Simulation summary

DFT-r2SCAN run on Heusler SnPd₂Y finished: position of the reflectivity dip = 450 nm, reflectance at the local minimum of the reflection spectrum = 23 %
DFT-r2SCAN run on rhombohedral thallium lead manganese oxide Tl₂PbMnO₆ [R3, No. 146] finished: mean Bader charge on thallium atoms = 1.56 e, mean Bader charge on lead atoms = 1.44 e, mean Bader charge on manganese atoms = 1.98 e, mean Bader charge on oxygen atoms = -1.09 e
r²SCAN+rVV10 run on HgCdSe2 [Cm] finished: 5d orbital population per Hg atom (occupied states) = 10, centre of gravity of the occupied Hg 5d states with respect to the top of the valence band = -6.43 eV, 4d orbital population per Cd atom (occupied states) = 10, centre of gravity of the occupied Cd 4d states with respect to the top of the valence band = -8.12 eV, 4p orbital population per Se atom (occupied states) = 5.1, centre of gravity of the occupied Se 4p states with respect to the top of the valence band = -2.28 eV
r²SCAN+rVV10 run on monoclinic CuO₂F₃ [P2/m, No. 10] finished: band-gap shift per unit pressure = 22.5 meV/GPa, computed change in band gap per unit volumetric strain = -0.56 eV, computed hydrostatic deformation potential of the lowest direct gap (dE/d ln V) = -0.65 eV, volume dependence of the magnetic moment, ∂ln m/∂ln V = 0.14, bulk modulus (K) = 24.9 GPa
r²SCAN+U shifted to the HSE06 gap run on monoclinic cesium nickel cobalt fluoride Cs₂NiCo₃F₁₂ [C2/m, No. 12] finished: static refractive index n(0) = 1.63, high-frequency dielectric constant = 2.66, real refractive index (589 nm) = 1.74, zero-frequency electronic birefringence Δn(0) = 0.096, birefringence value (Δn) at λ = 589 nm = 0.195, direct-transition absorption onset at α = 1 × 10⁴ cm⁻¹ = 2.25 eV
r²SCAN+rVV10 run on monoclinic TcAg₃Br₆Cl₂ [C2/m, No. 12] finished: magnetic moment = 0.00 Bohr magnetons per atom
DFT-r2SCAN run on rhombohedral intermetallic LaY₂Al₉ [R3̄m, No. 166] finished: plasma energy = 3.51 eV, Fermi velocity v_F (rms) = 4.83 ×10⁵ m/s, ρ_0λ product = 20.8 ×10⁻¹⁶ Ω m², minimum plasma frequency = 3.16 eV, maximum Drude plasma frequency = 3.67 eV, product of bulk resistivity and mean free path (ρ_0λ) along the optimal axis = 19.4 ×10⁻¹⁶ Ω m²
DFT-r2SCAN run on Cr2Ni3Rh3 [Pmmm] finished: C_abs/V of a small sphere in water (400–700 nm) = 8.0 μm²/μm³, C_abs/V of a small sphere in water (700–1350 nm) = 3.5 μm²/μm³
DFT-HSE06 run on orthorhombic La₄N₂S₃ [Pnnm, No. 58] finished: computed band-gap energy = 1.95 eV
DFT-r2SCAN run on orthorhombic intermetallic Ir₅PdAl₆ [Cmmm, No. 65] finished: Re ε_r at 633 nm wavelength = -1.4, imaginary part of the dielectric constant at a wavelength of 633 nm = 13
DFT-r2SCAN run on rhombohedral iridium silicide IrSi₆₄ [R3̄m, No. 166] finished: mean Bader charge on iridium atoms = -1.63 e, mean Bader charge on silicon atoms = 0.03 e
r²SCAN+rVV10 run on rhombohedral ordered Zr₀.₂₅Ti₀.₇₅Se₂ [R3̄m, No. 166] finished: zirconium 4d density of states at the Fermi energy per eV per zirconium atom = 0.096, titanium 3d density of states at the Fermi energy per eV per titanium atom = 0.19, selenium 4p density of states at the Fermi energy per eV per selenium atom = 0.051
DFT-r2SCAN run on orthorhombic barium tungsten oxide BaWO₄ [Cmcm, No. 63] finished: convex hull distance ΔE_hull = 109 meV/atom, cohesion energy = 6.33 eV/atom, density = 7.53 g/cm³, energy of formation including the spin-orbit interaction = -2.757 eV/atom; vs experiment: BaWO4 (I41/a): formation enthalpy -407.7 kcal/mol (298 K); BaWO4 (tetragonal, I41/a): density 6.35 g/cm³
r²SCAN+U+rVV10 run on trigonal sodium cadmium vanadium chloride NaCdVCl₆ [P3̄1c, No. 163] finished: first-neighbor distance r(V–Cl) = 2.40 Å, first-neighbor distance r(Cd–Cl) = 2.62 Å, first-neighbor distance r(Na–Cl) = 2.78 Å
DFT-r2SCAN run on hexagonal magnesium ruthenium arsenide MgRu₆As₄ [P6̄m2, No. 187] finished: shear modulus = 82.4 GPa, modulus of elasticity in tension = 219 GPa, Poisson's coefficient ν = 0.33, density = 9.36 g/cm³, bulk modulus (K) = 211 GPa, universal anisotropy = 0.18
DFT-r2SCAN run on orthorhombic intermetallic Sr₂IrPdAl₄ [Amm2, No. 38] finished: formation enthalpy = -0.69 eV/atom
DFT-r2SCAN run on TiPdAl5 [P4/mmm] finished: C_abs/V of a small sphere in water (400–700 nm) = 13 μm²/μm³, C_abs/V of a small sphere in water (700–1350 nm) = 6.6 μm²/μm³
DFT-r2SCAN run on orthorhombic tantalum cobalt boride TaCo₃B₂ [Imma, No. 74] finished: B_0 = 288 GPa
DFT-r2SCAN run on hexagonal intermetallic Ni₂Cu₃Zn₃ [P6̄2m, No. 189] finished: Re ε_r at 633 nm wavelength = -5.1, imaginary part of the dielectric constant at a wavelength of 633 nm = 13
r²SCAN+rVV10 run on cubic zinc indium selenide ZnIn₅Se₈ [F4̄3m, No. 216] finished: average volume per atom = 25.8 Å³/atom
r²SCAN+U run on Ni2CrV3(PO4)6 [P1] finished: formation enthalpy = -2.37 eV/atom
DFT-r2SCAN run on tetragonal intermetallic Mg₃ZrAu₄ [P4/mmm, No. 123] finished: plasma energy = 6.29 eV, Fermi velocity v_F (rms) = 8.65 ×10⁵ m/s, ρ_0λ product = 11.3 ×10⁻¹⁶ Ω m², minimum plasma frequency = 5.27 eV, maximum Drude plasma frequency = 6.74 eV, product of bulk resistivity and mean free path (ρ_0λ) along the optimal axis = 9.78 ×10⁻¹⁶ Ω m²
DFT-r2SCAN run on hexagonal intermetallic LaCo₄Ga₆ [P6̄m2, No. 187] finished: mean Bader charge on lanthanum atoms = 1.48 e, mean Bader charge on cobalt atoms = -0.44 e, mean Bader charge on gallium atoms = 0.05 e
DFT-r2SCAN run on orthorhombic Sb₂OSe₂ [Cmc2₁, No. 36] finished: c-axis hole effective mass = 0.53 m_e, effective mass of holes in the b direction = 0.56 m_e, m_h* (∥ a) = 0.64 m_e
r²SCAN+rVV10 run on tetragonal ThSrP₂S₈ [P4₂/mbc, No. 135] finished: in-plane electron effective mass m*_ab = 3.2 m_e, effective mass of electrons along the crystallographic c axis = 0.83 m_e
DFT-r2SCAN run on Ca19Ag8N7 [Fm-3m] finished: plasma energy = 2.03 eV, Fermi velocity v_F (rms) = 2.56 ×10⁵ m/s, ρ_0λ product = 32.9 ×10⁻¹⁶ Ω m²
DFT-r2SCAN run on orthorhombic intermetallic RuIr₅ [Cmmm, No. 65] finished: 4d orbital population per Ru atom (occupied states) = 7.2, centroid of the occupied Ru 4d PDOS (E_F = 0) = -3.40 eV, 5d orbital population per Ir atom (occupied states) = 7.8, centroid of the occupied Ir 5d PDOS (E_F = 0) = -3.97 eV
DFT-r2SCAN run on orthorhombic intermetallic MoRh₂Pt [Amm2, No. 38] finished: mean Mo Bader volume = 12.4 Å³, mean Rh Bader volume = 14.4 Å³, mean Pt Bader volume = 16.4 Å³
DFT-r2SCAN run on tetragonal thallium osmium oxide Tl₄OsO₅ [I4, No. 79] finished: r2SCAN band gap before spin-orbit correction = 0.53 eV
r²SCAN+rVV10 run on triclinic C₁₄H₁₀N₆ [P1̄, No. 2] finished: computed minimum direct energy gap = 3.47 eV
DFT-r2SCAN run on tetragonal intermetallic ZrTiRu [P4/nmm, No. 129] finished: bare intraband plasma frequency ħω_p = 4.03 eV, minimum unscreened ħω_p over polarizations = 2.71 eV, energy of the lowest-lying plasmon = 10.15 eV, fraction of incident sunlight absorbed by an opaque specimen = 41 %, visible light transmittance of a 10 nm film = 16 %, width of the photon-energy range with hyperbolic dispersion = 0.00 eV
r²SCAN+rVV10 run on monoclinic ordered In₀.₅GaAl₀.₅Se₃ [C2/c, No. 15] finished: effective mass of conduction electrons along a direction inclined 6° to the reciprocal lattice vector a* = 0.11 m_e, electron effective mass along b = 0.14 m_e, electron effective mass at 6° from the c axis = 0.15 m_e